## ZnBiAlS₄ [I4̄, #82]
PET-MAD-S 1.6+D3(BJ) (machine-learned potential) results
formation energy from the elements: -0.83 eV per atom

## Zr₂CS MAX phase
rSCAN results
remark: doubtful: it includes the strain energy of another functional's geometry
formation energy from the elements: -1.59 eV per atom

## WPI [P-6m2]
MACE-MPA-0 (machine-learned potential) results
remark: doubtful: it includes the strain energy of another functional's geometry
formation energy from the elements: 0.29 eV per atom

## Au₃Sn [Fm3̄m, #225]
TPSS results
formation energy from the elements: -0.06 eV per atom

## PrNi2C2 [Fddd]
PBE results
formation energy from the elements: 0.05 eV per atom

## Fe9NiPtPd [Pm]
MS2 results
remark: doubtful: it includes the strain energy of another functional's geometry
formation energy from the elements: -0.01 eV per atom

## ZrVSe₂Te₂, 2D form
MACE-MPA-0 (machine-learned potential) results
formation energy from the elements: -0.80 eV per atom

## NiZnSn₈ [C222, #21]
PBEsol results
remark: doubtful: it includes the strain energy of another functional's geometry
formation energy from the elements: -0.06 eV per atom

## Ni₃CuBi₂ [P6̄m2, #187]
AM05 results
formation energy from the elements: 0.26 eV per atom

## TiMo₂Si₂C₅ [R3m, #160]
SevenNet-0 (machine-learned potential) results
formation energy from the elements: -0.03 eV per atom

## ordered Hf₀.₂₅Ti₀.₇₅Si₂ [Amm2, #38]
PET-OMAD-S (machine-learned potential) results
formation energy from the elements: -0.66 eV per atom

## VMoSe₄, 2D form
PBE results
formation energy from the elements: -0.67 eV per atom

## LaScO₃ [P3m1, #156]
MS2 results
remark: doubtful: it includes the strain energy of another functional's geometry
formation energy from the elements: -3.40 eV per atom

## Ti₄CoNi₃Si₄ [Pm, #6]
PBEsol results
remark: doubtful: it includes the strain energy of another functional's geometry
formation energy from the elements: -0.89 eV per atom

## CSiO₄ [I4̄, #82]
PBE results
formation energy from the elements: -1.83 eV per atom

## YInN₂ [P4/mmm, #123]
LDA results
formation energy from the elements: -1.06 eV per atom

## TiO₂ [P3₁21, #152]
PBE results
formation energy from the elements: -2.98 eV per atom
lab value: TiO2 (phase not stated): formation enthalpy = -940 kJ/mol (298 K)

## ordered LuTa₀.₅Nb₀.₅O₄ [Immm, #71]
MACE-MPA-0 (machine-learned potential) results
formation energy from the elements: -3.30 eV per atom

## CuPt-ordered InAs₀.₅Sb₀.₅
rSCAN results
remark: doubtful: it includes the strain energy of another functional's geometry
formation energy from the elements: -0.28 eV per atom

## Y₄Pd₄InBi [P4/m, #83]
PET-OMAD-S (machine-learned potential) results
formation energy from the elements: -0.91 eV per atom

## La₂Ni₂Tl [Pbam, #55]
PBE results
formation energy from the elements: -0.41 eV per atom

## HfSi₃C₂Ge₂ [P3m1, #156]
vdW-DF-cx results
formation energy from the elements: 0.07 eV per atom

## MnZn₅O₆ [Cm, #8]
PBE results
remark: not the ground state
formation energy from the elements: -1.40 eV per atom

## ScBiO₄ [I4̄, #82]
PBE results
remark: doubtful: it includes the strain energy of another functional's geometry
formation energy from the elements: -1.63 eV per atom

## DyNiGe₃ [Cmmm, #65]
PBE results
formation energy from the elements: -0.57 eV per atom

## ordered Mg₀.₂₅Cd₀.₂₅Zn₀.₅Se [Pm, #6]
PBEsol results
formation energy from the elements: -0.76 eV per atom

## CaFeGa₄ [Pmma, #51]
PBE results
formation energy from the elements: -0.30 eV per atom

## Ca₂NdIn [Fm3̄m, #225]
MACE-MPA-0 (machine-learned potential) results
formation energy from the elements: -0.09 eV per atom

## TaGeC₂ [P6₃mc, #186]
PET-MAD-S 1.6 (machine-learned potential) results
formation energy from the elements: 0.26 eV per atom

## Ba₅ScMn₂O₁₀ [I4/mmm, #139]
PBE+U results
formation energy from the elements: -2.75 eV per atom

## GeTiO₄ [Pmn2₁, #31]
r2SCAN results
remark: doubtful: it includes the strain energy of another functional's geometry
formation energy from the elements: -2.59 eV per atom

## GeSb₄Te₄ [P3̄m1, #164]
PET-OMat-S (machine-learned potential) results
remark: doubtful: it includes the strain energy of another functional's geometry
formation energy from the elements: -0.08 eV per atom